When WZr15O9N16 (R3) is calculated with DFT (r2SCAN), the formation energy ΔEcp relative to the most competing phases is 30 meV atom⁻¹.
We ran r2SCAN+rVV10 on HfTe4 (P21/m) and found that its formation energy ΔEcp relative to the most competing phases is 29 meV atom⁻¹.
When TiSi5O12 (C2) is calculated with DFT (r2SCAN), the formation energy ΔEcp relative to the most competing phases is 33 meV atom⁻¹.
We ran r2SCAN+rVV10 on K2SbOF5 (P3_1) and found that its formation energy ΔEcp relative to the most competing phases is 17 meV atom⁻¹.
When Cs2NaLaH6 (Fm-3m) is calculated with hybrid DFT (HSE06), the formation energy ΔEcp relative to the most competing phases is 130 meV atom⁻¹.
When ScCu2YS4 (P2/m) is calculated with DFT (r2SCAN), the formation energy ΔEcp relative to the most competing phases is -6 meV atom⁻¹.
We ran DFT (r2SCAN) on Sc7Zr11HgB34Bi (P3m1) and found that its formation energy ΔEcp relative to the most competing phases is 29 meV atom⁻¹ and its density of states at the Fermi level is 0.20 per eV per atom.
When Bi2CaO6 (P-31m) is calculated with hybrid DFT (HSE06) (remark: with spin-orbit coupling), the formation energy ΔEcp relative to the most competing phases is 53 meV atom⁻¹.
When K12As4O17 (P1) is calculated with r2SCAN+rVV10, the formation energy ΔEcp relative to the most competing phases is 43 meV atom⁻¹ and the cohesive energy is 4.00 eV/atom.
We ran r2SCAN+rVV10 on Rb2Ca3Si4Te4O24 (R-3) and found that its formation energy ΔEcp relative to the most competing phases is 39 meV atom⁻¹.
We ran DFT (r2SCAN) on Cr4UC4 (I4/m) and found that its formation energy ΔEcp relative to the most competing phases is -39 meV atom⁻¹ and its density of states at the Fermi level is 0.37 per eV per atom.
We ran DFT (r2SCAN) on LiCa4B3N6 (Im-3m) and found that its formation energy ΔEcp relative to the most competing phases is -41 meV atom⁻¹.
We ran DFT (r2SCAN) on Pt2Ti4B9 (P3m1) and found that its formation energy ΔEcp relative to the most competing phases is 82 meV atom⁻¹, its cohesive energy is 6.59 eV/atom and its density of states at the Fermi level is 0.27 per eV per atom.
We ran DFT-PBEsol on In7Zr10N15 (P-3m1) and found that its formation energy ΔEcp relative to the most competing phases is 46 meV atom⁻¹.
We ran r2SCAN+rVV10 on Zr2Sc5Pb2N6 (P6_3/mmc) and found that its formation energy ΔEcp relative to the most competing phases is 77 meV atom⁻¹.
We ran r2SCAN+U on Mo3Fe2O12 (Pbcn) and found that its formation energy ΔEcp relative to the most competing phases is -12 meV atom⁻¹.
When VNb5O15 (Cc) is calculated with DFT (r2SCAN), the formation energy ΔEcp relative to the most competing phases is 23 meV atom⁻¹.
We ran r2SCAN+rVV10 on ordered Cs0.5K0.5Al3O2N2 (C222) and found that its formation energy ΔEcp relative to the most competing phases is 149 meV atom⁻¹.
When Mo3Ni2Na2O12 (Pna2_1) is calculated with r2SCAN+U, the formation energy ΔEcp relative to the most competing phases is -10 meV atom⁻¹.
When HfNa2GeO5 (Cmc2_1) is calculated with r2SCAN+rVV10, the formation energy ΔEcp relative to the most competing phases is 11 meV atom⁻¹.
We ran r2SCAN+rVV10 on Mg7Br12 (R-3) and found that its formation energy ΔEcp relative to the most competing phases is 137 meV atom⁻¹.
When NaAlSiTeSe2S (P1) is calculated with r2SCAN+rVV10, the formation energy ΔEcp relative to the most competing phases is 24 meV atom⁻¹.
When In2Pr9As8 (R-3m) is calculated with r2SCAN+rVV10, the formation energy ΔEcp relative to the most competing phases is 28 meV atom⁻¹ and the density of states at the Fermi level is 0.16 per eV per atom.
When Bi4Rh3 (C2/m) is calculated with r2SCAN+rVV10 (remark: with spin-orbit coupling), the formation energy ΔEcp relative to the most competing phases is 41 meV atom⁻¹.
We ran r2SCAN+rVV10 on NH4Cd2F5 (Pmmn) and found that its formation energy ΔEcp relative to the most competing phases is 29 meV atom⁻¹.
We ran r2SCAN+rVV10 on BaHfS3 (Pnma) and found that its formation energy ΔEcp relative to the most competing phases is -28 meV atom⁻¹.
When NiVTcO7 (P-3) is calculated with r2SCAN+U+rVV10, the formation energy ΔEcp relative to the most competing phases is 22 meV atom⁻¹.
When Si39P2Se40S39 (P1) is calculated with vdW-DF3-opt2, the formation energy ΔEcp relative to the most competing phases is 27 meV atom⁻¹.
We ran DFT (r2SCAN) on Co3Ni2Ga4Ge2 (Immm) and found that its formation energy ΔEcp relative to the most competing phases is 118 meV atom⁻¹, its cohesive energy is 4.02 eV/atom and its density of states at the Fermi level is 0.29 per eV per atom.
When Ag8MnIn7Te12Se3I (P1) is calculated with r2SCAN+rVV10, the formation energy ΔEcp relative to the most competing phases is 28 meV atom⁻¹.
We ran DFT (r2SCAN) on Au2NiO2 (R-3m) (remark: with spin-orbit coupling) and found that its formation energy ΔEcp relative to the most competing phases is 52 meV atom⁻¹.
We ran r2SCAN+rVV10 on BiLuS3 (C2/m) and found that its formation energy ΔEcp relative to the most competing phases is 72 meV atom⁻¹.